Calculated properties

At the PBE+D3(BJ) level, In2SeS in P63mc shows a lattice parameter a of 3.955 Å, a lattice constant c of 16.49 Å, a volumetric mass density of 5.065 g/cm^3 and an average distance from each atom to its closest neighbor of 2.598 Å.